First-principles data

Task: estimate the HSE12s result for the Zn4Au5Ge(101) surface in P4/mmm (9.4-Å-thick slab).
Answer: work function 4.11 eV

Q: What does HSE06 give for a neutral B antisite on the Ge site in Co6BGe2 in P-62m (calculated in a cell of 27 atoms)?
A: The net spin moment of the cell is 25.33 μB and the largest spin moment on one atom is 1.663 μB.

Task: estimate the mBEEF result for the (11-20) surface of YHfP2 in R-3m (5.7 Å film).
Answer: density of states within about 0.2 eV of the Fermi level 0.348 states/eV per atom

Task: estimate the PBEsol result for the CoFe5Hf6(001) surface in Immm (19.8-Å-thick slab).
Answer: net magnetic moment 0.10 μB/atom

Task: estimate the LDA result for substitutional Cr on the Si site in SiS2 in P21/c (site fraction 1/12).
Answer: net spin moment of the cell 2 μB and largest spin moment on one atom 2.139 μB

Task: estimate the r2SCAN+SOC result for the (101) surface of NbIr4Al5 in P4/mmm (8.7 Å film) (remark: doubtful: it includes the strain energy of another functional's geometry).
Answer: surface energy 2.75 J/m2

Q: What does HSE06 give for the PtRu6(10-11) surface in R-3m (9.3-Å-thick slab)?
A: The calculated band gap is 0.00 eV.

Task: estimate the HSE06 result for the Ti2ZrGeO8(100) surface in Cmm2 (9.7-Å-thick slab).
Answer: electron affinity 5.53 eV

Q: What does HSE06 give for a neutral Li interstitial in RbCrO3Cl in P21/c (24-atom cell)?
A: The calculated widest gap near the Fermi level is 2.009 eV, the calculated gap between filled and empty levels is 0.252 eV, the net spin moment of the cell is 1 μB and the largest spin moment on one atom is 0.648 μB.

Q: What does PET-OMat-S (machine-learned potential) give for Sn5Co2Lu3La in Cm?
A: The shear modulus (Hill average) is 38.90 GPa, the Young's modulus (Hill average) is 98.98 GPa, the highest zone-centre vibration of the computed cell is 245.6 cm⁻¹, the energy of mixing from Lu4Co2Sn5 and La4Co2Sn5 in the C2/m structure is -1.113 meV/atom, the Poisson's ratio (Hill average) is 0.272 and the longitudinal speed of sound in a polycrystal is 3.748 km/s.

Task: estimate the r2SCAN result for AgCoLa2 in P21/m.
Answer: formation energy -0.10 eV/atom

Task: estimate the HSE06 result for the (010) surface of ScTeSe in Cmcm (21.7 Å film).
Answer: work function 6.56 eV

Q: What does HSE06 give for the HgCu2GeS3Se(010) surface in Cm (3.9-Å-thick slab)?
A: The ionization energy is 6.50 eV.

Task: estimate the BLYP result for Bi2SnCdCu2 in P-4m2.
Answer: volume 25.8 Å³/atom

Q: What does OFR2 give for the (101) surface of NaTlO2 in I41/amd (12.8 Å film)?
A: The electron affinity is 3.45 eV.

Task: estimate the r2SCAN result for the BiRhCa(010) surface in Pnma (4.7-Å-thick slab).
Answer: surface energy 0.64 J/m2

Q: What does r2SCAN give for substitutional Si on the Hg site in stannite-type HgCu2GeS4 (site fraction 1/4)?
A: The substitution energy is 0.83 eV.

Q: What does HSE06 give for a neutral O vacancy in calcite-type TiBO3 in R-3c (calculated in a cell of 40 atoms)?
A: The net spin moment of the cell is 8 μB and the largest spin moment on one atom is 0.810 μB.

Q: What does PBEsol give for substitutional Nb on the Ti site in Ti4O5 in I4/m (site fraction 1/16)?
A: The density of states within about 0.4 eV of the Fermi level is 0.463 states/eV per atom.

Q: What does MACE-MPA-0 (machine-learned potential) give for HfZr3P3O in Immm?
A: The volume is 16.8 Å³/atom.

Task: estimate the PBEsol result for a neutral La antisite on the Rh site in Cu4Rh2La in I4/mmm (calculated in a cell of 28 atoms).
Answer: density of states within about 0.4 eV of the Fermi level 0.662 states/eV per atom

Q: What does OFR2 give for the Sc2GeTe4(001) surface in P-1 (19.2-Å-thick slab)?
A: The ionization energy is 4.89 eV.

Task: estimate the r2SCAN result for Sn2In3Ni5 in Cmcm.
Answer: lattice constant a 4.191 Å, lattice constant b 12.71 Å, lattice constant c 11.96 Å, density 9.125 g/cm³, mean distance to the nearest neighbour 2.594 Å and shortest distance between two atoms 2.576 Å

Q: What does LDA give for Sc3PdNi2 in P4/mmm?
A: The density of states within about 0.2 eV of the Fermi level is 0.630 states/eV per atom.